[r²SCAN] Y7Zn3 (space group Amm2): elastic constant (C55) = 13.7 GPa, elastic constant (C66) = 31.5 GPa
[r²SCAN] BaNd2CoS5 (space group I4/mcm): elastic constant (C11) = 109 GPa, elastic constant (C12) = 49.2 GPa, elastic constant (C13) = 41.8 GPa, elastic constant (C33) = 121 GPa, elastic constant (C44) = 37.8 GPa, elastic constant (C66) = 42.9 GPa
[r²SCAN] La3Mg3Al8 (space group Immm): elastic constant (C11) = 130 GPa, elastic constant (C12) = 52.9 GPa, elastic constant (C13) = 27.5 GPa, elastic constant (C22) = 90.7 GPa, elastic constant (C23) = 45.8 GPa, elastic constant (C33) = 101 GPa
[r²SCAN] Sr(NH2)2 (strontium amide) (space group P2_1/c): elastic constant (C44) = 24.9 GPa, elastic constant (C55) = 14.8 GPa, elastic constant (C66) = 15.2 GPa, elastic constant (C15) = -4.2 GPa, elastic constant (C25) = 13.7 GPa, elastic constant (C35) = 4.3 GPa
[r2SCAN+U] NiTaO4 (space group P2/c): elastic constant (C46) = -2.3 GPa
[r²SCAN] Sr2ZnPN (space group P2_1/m): elastic constant (C11) = 103 GPa, elastic constant (C12) = 34.1 GPa, elastic constant (C13) = 38.1 GPa, elastic constant (C22) = 148 GPa, elastic constant (C23) = 26.8 GPa, elastic constant (C33) = 98.5 GPa
[r²SCAN] MnFeNiAl (space group F-43m): elastic constant (C11) = 242 GPa, elastic constant (C12) = 131 GPa, elastic constant (C44) = 142 GPa
[r2SCAN+U] Sr2HoMoO6 (space group P2_1/c): elastic constant (C46) = 8.0 GPa